Computed values

a-HfO2 (6.7 OH/nm²), reaction Hf(NEtMe)4 → HfC12H32N4(H)* (in which the surface's O-H bond parts, with what it took from the surface in brackets; Hf(NEtMe)4 = tetrakis(ethylmethylamido)hafnium) at a full inhibitor layer of (dimethylamino)trimethylsilane (bound by SiMe3(NMe2) + H* → SiC3H9* + C2H7N; 2.5 per nm²), less one molecule per cell,, surface cell area 1.19 nm², p = 10 Pa by transition-state theory on ωB97M-V//r²SCAN+rVV10 (remark: not checked against measurements; a product has no bond to the surface, and might desorb; crowded by its periodic images; one patch of a glass that a learned potential made; the product can fall back, so it assumes a further step that takes 1 s; with estimated vibrations) → log10 of the net rate per site in s⁻¹, ignoring competing reactions (150 °C) -6.7, log10 of the net rate per site in s⁻¹, ignoring competing reactions (250 °C) -8.9, log10 of the net rate per site in s⁻¹, ignoring competing reactions (350 °C) -10.4
a-SiO2 (4.1 OH/nm²), reaction O-H* + GaMe3 → O-GaMe2* + CH4 (GaMe3 = trimethylgallium) at a full inhibitor layer of (dimethylamino)trimethylsilane (bound by SiMe3(NMe2) + H* → SiC3H9* + C2H7N; 2.8 per nm²), less one molecule per cell,, surface cell area 1.45 nm², p = 10 Pa by transition-state theory on optB88-vdW//r²SCAN+rVV10 (remark: not checked against measurements; one patch of a glass that a learned potential made; the slab has a lower form; with estimated vibrations) → Arrhenius activation energy of the reaction from the adsorbed state (250 °C) 0.87 eV, log10 of the rate constant of the reaction from the adsorbed state in s⁻¹ (250 °C) 4.8, log10 of the reverse rate constant in s⁻¹ (250 °C) -8.5, Arrhenius activation energy of desorption of the gaseous product (250 °C) 0.16 eV, log10 of the rate constant of desorption of the gaseous product in s⁻¹ (250 °C) 11.8, log10 of the reaction probability per collision (250 °C) -8.0
bare W(110), reaction MoCl5 → MoCl4* + Cl* at a full inhibitor layer of imidazole (bound by imidazole → C3H3N2* + ½ H2; 6.1 per nm²), less one molecule per cell,, 1.48 nm² cell, gas at 10 Pa by transition-state theory on rev-vdW-DF2//r²SCAN+rVV10 (remark: not checked against measurements; each molecule is taken to wait as the bound ion; the adsorbed precursor is ionized, so this holds only at about one per cell; the inhibitors move aside, over an unknown barrier; the product can fall back, so it assumes a further step that takes 1 s; with estimated vibrations) → log10 of the net rate per site in s⁻¹, ignoring competing reactions (250 °C) -3.6, log10 of the net rate per site in s⁻¹, ignoring competing reactions (400 °C) -3.0, log10 of the net rate per site in s⁻¹, ignoring competing reactions (550 °C) -2.6
amorphous Al2O3 bearing 7.2 fluorine atoms per square nanometer, reaction F* + HfCl4 → Cl* + HfFCl3 at a full inhibitor layer of aniline (bound by aniline → aniline*; 0.9 per nm²), 1.11 nm² supercell by r²SCAN+rVV10 (remark: one patch of a glass that a learned potential made; the slab has a lower form) → Bader charge of the reacting Al atom at the transition state 2.59 e, Bader charge of the reacting F atom at the transition state -0.86 e, Bader charge of the reacting Hf atom at the transition state 2.55 e, Bader charge of the reacting Cl atom at the transition state -0.71 e
bare Ru(0001), reaction Ru(EtCp)2 → C14H17Ru* + H* (by C-H scission; Ru(EtCp)2 = bis(ethylcyclopentadienyl)ruthenium) at a full inhibitor layer of phenylphosphonic acid (bound by PhPO3H2 → PC6H6O3* + ½ H2; 1.9 per nm²), 1.57 nm² cell, gas at 10 Pa by transition-state theory on rev-vdW-DF2//r²SCAN+rVV10 (remark: not checked against measurements; assumes that the H is carried off; with estimated vibrations) → log10 of the net rate per site in s⁻¹, ignoring competing reactions (150 °C) -11.1, log10 of the net rate per site in s⁻¹, ignoring competing reactions (250 °C) -9.3, log10 of the net rate per site in s⁻¹, ignoring competing reactions (350 °C) -8.0
clean Mo(110), reaction Si(OH)(OtBu)3 → Si(OtBu)3* + OH* (Si(OH)(OtBu)3 = tris(tert-butoxy)(hydroxy)silane) at a full inhibitor layer of butanethiol (bound by BuSH → C4H9S* + ½ H2; 5.9 per nm²), surface cell area 1.54 nm², p = 10 Pa by transition-state theory on optB88-vdW//r²SCAN+rVV10 (remark: not checked against measurements; a structure isn't fully relaxed; a surface atom is drawn up, over an unknown barrier; from a constrained structure, not a true saddle; the final products' energy is unknown; with estimated vibrations) → log10 of the net rate per site in s⁻¹, ignoring competing reactions (150 °C) -102.2, log10 of the net rate per site in s⁻¹, ignoring competing reactions (250 °C) -83.4, log10 of the net rate per site in s⁻¹, ignoring competing reactions (350 °C) -70.5
bare TiN(100), Mo(CO)6 adsorbed on a full inhibitor layer of 1-octanethiol (bound by OctSH → C8H17S* + ½ H2; 5.6 per nm²), less one molecule per cell,, 1.78 nm² cell by r²SCAN+rVV10 (remark: not checked against measurements; its electronic state is in doubt; the reference layer relaxed to a lower form) → molecular adsorption energy (negative if bound) -0.44 eV
OH-terminated a-MoO3 (4.1 OH/nm²) as a model for molybdenum native oxide, reaction Mo(MeCp)(CO)2(NO) → Mo(MeCp)(CO)(NO)* + CO (Mo(MeCp)(CO)2(NO) = dicarbonyl(methylcyclopentadienyl)(nitrosyl)molybdenum), surface cell area 1.46 nm², p = 10 Pa by transition-state theory on HSE06-D3(BJ)//r²SCAN+rVV10 (remark: r2SCAN+rVV10 missed its lab check on sticking probabilities; an upper limit; from a constrained structure, not a true saddle; one patch of a glass that a learned potential made; with estimated vibrations) → Arrhenius activation energy of the reaction from the adsorbed state (250 °C) 0.78 eV, log10 of the rate constant of the reaction from the adsorbed state in s⁻¹ (250 °C) 4.5
bare cubic TaN(100), distorted, reaction HfCp(NMe2)3 → Hf(C5H5)(NMe2)2* + NMe2* (HfCp(NMe2)3 = (cyclopentadienyl)tris(dimethylamido)hafnium), 1.54 nm² cell, gas at 10 Pa by transition-state theory on optB88-vdW//r²SCAN+rVV10 (remark: r2SCAN+rVV10 missed its lab check on sticking probabilities; a structure isn't fully relaxed; includes a rearrangement of the surface; its electronic state is in doubt; the ideal slab's distortion is peculiar to this cell) → Arrhenius activation energy of the reaction from the adsorbed state (250 °C) 0.50 eV, log10 of the rate constant of the reaction from the adsorbed state in s⁻¹ (250 °C) 8.5
clean Cu(110), RuO4 adsorbed, 1.08 nm² supercell by rev-vdW-DF2//r²SCAN+rVV10 (remark: this method missed its lab check on desorption) → molecular adsorption energy (negative if bound) -3.35 eV
wurtzite CoO(0001) with 5.7 bridging OH per nm² (a model of cobalt's native oxide), carrying the product of Ru(tmm)(CO)3 → C7H5O3Ru* + H* (by C-H scission, and then H2O leaves to the gas, taking the surface's OH with it), reaction Ru(CO)3(C4H5)* + H2 → Ru(CO)2(C4H5)(H2)* + CO, 1.40 nm² supercell by optB88-vdW//r²SCAN+rVV10 (remark: not checked against measurements; a lower path may exist; the precursor's own reaction is doubtful; this method nearly closes the oxide's gap) → activation barrier (from the adsorbed state) 1.31 eV, transition-state energy (relative to the separated reactants) 1.26 eV
β-Si3N4(0001) with 6.0 Cl and 6.0 NH per nm², reaction HfCl4 → HfCl4 (which only trades Cl with the surface, and is left with no bond to it), 1.50 nm² cell by r²SCAN+rVV10 → Cl-Si distance at the transition state (a bond that the reaction forms) 3.17 Å, Si-Cl distance at the transition state (a bond that the reaction breaks) 2.88 Å, lower bound on the transition state's imaginary frequency 99 cm-1, zero-point correction to the transition-state energy (relative to the separated reactants) 0.00 eV